According to B3LYP-D4/C-PCM, the second transition state in the aqueous cleavage of the Sb-O bond of Sb(OH)2-OSb(OH)2 (a cluster model of the native oxide of a III-V compound of Sb) by OH⁻ (3 further explicit waters, etchant at 1 mol/L, associative path; at this point: Sb-O forms and Sb-O breaks) has a distance between the central Sb and the leaving O of 3.531 Å and an imaginary frequency (absolute value) of 53 cm⁻¹.
According to B3LYP-D4/C-PCM, the first transition state in the aqueous cleavage of the Sb-O bond of Sb(OH)2-OSb(OH)2 (a cluster model of the native oxide of a III-V compound of Sb) by HF2⁻ (3 further explicit waters, etchant at 1 mol/L, associative path; at this point: Sb-F forms and H transfer) has a distance between the central Sb and the leaving O of 1.996 Å, an imaginary frequency (absolute value) of 60 cm⁻¹, an antimony–fluorine separation along the forming bond of 3.062 Å and an entering group–reaction centre–leaving group angle of 151 deg.